First-principles data

tetragonal ordered Hf0.5Zr0.5SiO4 (I-4m2, tetragonal) / HSE06 / calculated widest band gap in the vicinity of the Fermi level 6.632 eV / calculated highest occupied to lowest unoccupied eigenvalue gap 6.632 eV
HfTi3N4 (C2/m) / r2SCAN+rVV10 / DOS near EF (about ±0.4 eV) 0.388 states/eV per atom